| Compound | Space group | Method | Calculated Eg (direct) [eV] |
|---|---|---|---|
| In4AsP3 | Cm | HSE | 1.166 |